{"formula": "DyCuSb₂", "sg": "P4/nmm, tetragonal", "xc": "r²SCAN", "atomic volume [A^3/atom]": 22.7}